Computed values

rev-vdW-DF2 run on reaction Al(N(CH3)2)3* + Ti(N(CH3)2)2Cl2* → Al(N(CH3)2)3Cl* + Ti(N(CH3)2)2Cl* on Al-terminated Al3Ti(110) (remark: close to its periodic image, so may depend on the cell's size; a much lower path may exist) finished: stretched Ti-Cl bond length in the TS geometry (bond breaking) = 3.06 Å, r(Al···Cl) of the newly forming bond in the transition structure = 2.91 Å, abs(ν_imag) at the TS, rigid slab = 103 cm^-1, q_Bader(ads) at the TS = -1.88 e, ZPE correction to the forward barrier = -0.04 eV
ωB97M-V/SMD//B3LYP-D4 run on Al-O cleavage by H3PO4(aq) in a model of Al silicate (cluster: [Al(OH)3-OSi(OH)3]⁻), 3 additional explicit waters, etchant concentration 1 mol/L, via initial coordination of the entering group to the metal (remark: this method missed its lab check; includes the metal's uptake of water; the metal may hold too few waters; forms with a further bridge, which can be much lower, were left out) finished: relative Gibbs energy of the post-reaction complex (25 °C, separated reactants as zero) = -15.8 kJ/mol
HSE06 ΔSCF on r2SCAN geometries run on amorphous In-Ga-Zn-O (In:Ga:Zn = 2:1:1), O atom (of a hydroxyl; neighbours Zn at 2.05 Å (which has 4 O), In at 2.23 Å (6 O), In at 2.25 Å (6 O); H at 0.979 Å; 0.98 Å from the defect) at interstitial H (charge -1; as a hydroxyl; nearest metals In at 2.6 Å, Zn at 2.6 Å, In at 2.6 Å, In at 2.6 Å and Zn at 2.7 Å) (remark: a learned potential made the glass; it may ionize in a larger cell; metals trap two of the electrons, and in HSE06 such forms are almost never as stable as charge +1; without the cell's charged background, about 0.2 eV higher per unit of positive charge) finished: ΔBE(O 1s) relative to the O mean in the defect-free film = 1.51 eV
PBEsol ΔSCF on r2SCAN+rVV10 geometries run on p(2×2) asymmetric-dimer reconstruction of clean Si(100), surface Si atom (bonded to 3 Si, and to Hf of the adsorbate; 0.2 Å below the adsorbate-free surface's top heavy atom; one of 2 alike) beside intact adsorbed HfI4, areal coverage of 0.85 per square nanometer (remark: its lab check passed, but had no case like this) finished: Si 2p3/2 core ionization energy (relative to the vacuum level of the surface with no adsorbate, calibrated using one experimental peak) = 103.68 eV, binding energy offset of the silicon 2p3/2 photoemission peak from the substrate's own peak = -0.66 eV